Computed values

## N on O's site in amorphous InGaZnO4 (cooled at 270 K/ps), at an O site originally bonded to Ga at 1.87 Å, Ga at 1.92 Å, In at 2.18 Å, Zn at 2.22 Å, Fermi level at the conduction band minimum, against ½N2 and ½O2
HSE06 (relaxed in HSE06) results
remark: a learned potential made the glass; not checked against measurements, and a related check on crystals missed; one site in one model; may include the glass's own relaxation
formation energy (charge +1): 5.06 eV

## atomic C adsorbed on Si-terminated tetragonal WSi2(112) precovered with 4.8 Cl per nm², 1.24 nm² cell
optB88-vdW//rev-vdW-DF2 results
remark: the same calculation in rev-vdW-DF2 missed its lab check on clean surfaces
formation energy (against CH4(g) and H2(g)): 2.22 eV

## VN [P-6m2], neutral nitrogen-site vacancy, Δμi ≤ 0 and vacancy E_f ≥ 0 as the only bounds on the rich limits, no limits from other compounds
r2SCAN meta-GGA results
remark: not checked against measurements; may not be converged with the cell's size
formation energy (N-rich): 3.86 eV

## self-trapped holes (a peroxide at charge +2) in amorphous Ga-Zn oxide (Ga:Zn = 1:5), on atoms within a few Å of an O site at EV, originally with Zn neighbours at 1.90, 1.98, 1.98 and 2.01 Å, EF at EC, relative to the ideal film
HISS results
remark: a learned potential made the glass; not checked against measurements, and a related check on crystals missed; one site in one model
formation energy (charge +2): 4.45 eV

## one added water molecule (whole or as two hydroxyls) in amorphous Ga-Zn oxide (Ga:Zn = 2:1), mean over sites beside voids, Fermi level at the conduction band minimum, against water vapour
DD-PBE0 results
remark: a learned potential made the glass; not checked against measurements, and a related check on crystals missed; without dispersion
formation energy (charge 0, as two hydroxyls): -0.76 eV
formation energy (charge 0, as a whole molecule): -0.51 eV

## V_O near the a-SiO2/1L-MoS2 interface, within amorphous SiO2 at 7.3 Å from interface 2, bonded neighbors of site: 2 Si, EF − EV(monolayer MoS2) = 0, vs. molecular O2
HISS results
remark: one site in one model; not converged with the cell's size; not checked against measurements
formation energy (charge +2): 5.61 eV

## chlorine interstitial (Cl_i) in a-In-Ga-Zn-O with In:Ga:Zn = 3:2:1, at a site where it is a chloride anion at net charge -1, Cl bound to In neighbors at 2.60 and 2.85 Å, electron chemical potential at the CBM, μ_Cl = ½μ(Cl2)
HSE06 (relaxed in HSE06) results
remark: a learned potential made the glass; not checked against measurements; one site in one model; includes a lasting rearrangement of the glass
formation energy (charge -1): -0.50 eV

## near-interfacial O_i defect in an a-La2O3/a-SiO2 stack, 4.4 Å into the amorphous La2O3 from interface 1, bonded to 2 La + 1 Si at charge +2, bonded to 2 La + 1 Si at charge -2, Fermi level at the VBM of amorphous La2O3, against O2 molecules
HSE06 hybrid DFT results
remark: one site in one model; includes a wider rearrangement of the stack; the defect moves or rebonds away from this site; its depth differs with its charge; not checked against measurements
formation energy (charge -2): 3.30 eV

## an O vacancy near the interface of amorphous La2O3 on amorphous HfO2, 2.3 Å into the amorphous La2O3 from interface 1, at a site bonded to 4 La, Fermi level at the VBM of amorphous La2O3, against O2 molecules
r2SCAN meta-GGA results
remark: one site in one model; not checked against measurements
formation energy (charge -1): 9.50 eV

## cyclo[CH(SiCl)CHCHCHCH] adsorbed on Sc/Si-terminated ScSi(010) (axes c < a < b)
optB88-vdW//rev-vdW-DF2 results
remark: the same calculation in rev-vdW-DF2 missed its lab check; some starts fell apart, so it may be short-lived
formation energy (against HCl(g), SiH4(g), CH4(g) and H2(g)): 3.97 eV

## CH3O on ruthenium(10-15) with a Me-amd precoverage of 2.4 per nm², 1.69 nm² cell, Me-amd: N,N'-dimethylacetamidinate
rev-vdW-DF2 results
remark: this method missed its lab check on clean surfaces
formation energy (against CH4(g), H2O(g) and H2(g)): 0.52 eV

## CH3C adsorbed on the Al-terminated NiAl(100) surface
optB88-vdW//rev-vdW-DF2 results
remark: the same calculation in rev-vdW-DF2 missed its lab check; some starts fell apart, so it may be short-lived
formation energy (against CH4(g) and H2(g)): 1.30 eV

## O-vacancy defect near the SiO2/Si0.25Ge0.75(001) interface, Si0.25Ge0.75 strain-free, 0.4 Å into the Si0.25Ge0.75 from interface 2, at a site bonded to 2 Si, Fermi level at the VBM of Si0.25Ge0.75, against O2 molecules
r2SCAN meta-GGA results
remark: one site in one model; not checked against measurements
formation energy (charge 0): 4.67 eV

## hydrogen interstitial (H_i) in a-In-Al-Zn-O with In:Al:Zn = 3:1:2, 6-site mean, 2 In around the site, Fermi level at the CBM, chemical potential μ = ½E(H2)
HSE06 hybrid DFT results
remark: a learned potential made the glass; not checked against measurements
formation energy (charge -1, counting only the hydride at -1): 1.15 eV

## atomic H adsorbed on Al-terminated RuAl(100) precovered with 16.1 H per nm², 1.61 nm² cell
rev-vdW-DF2 results
remark: this method missed its lab check on clean surfaces; the layer rearranges into a higher form than its reference, and a lower one may exist
formation energy (against H2(g)): -0.27 eV

## substitutional tungsten (W_Ga) near the interface in an amorphous Al2O3-on-InGaZnO4 stack, both layers amorphous, 0.6 Å into the amorphous InGaZnO4 from interface 2, at a site bonded to 5 O, Fermi level at the VBM of amorphous InGaZnO4, against bcc W and α-Ga
HISS results
remark: one site in one model; not converged with the cell's size; a hybrid's energy for a metal is a doubtful reference; not checked against measurements
formation energy (charge 0): 1.34 eV